r2SCAN+rVV10 predicts that the reaction O-H* + O-Ta(NMe2)4* → (O)2Ta(NMe2)3* + HNMe2 (later ligand exchange; following O-H* + Ta(NMe2)5 → O-Ta(NMe2)4* + HNMe2; the grafted Ta is bonded to one O of the surface) on amorphous SiO2 with a surface OH concentration of 4.1 per nm² (1.45 nm² cell) (remark: this method missed its lab check on barriers; one patch of a glass that a learned potential made; the saddle may be that of another motion) has an activation energy Ea of 0.30 eV, a reverse reaction barrier relative to the adsorbed product state of 1.05 eV and an overall barrier height, largest energy difference between any state and a later, higher one, counting desorption of 0.89 eV.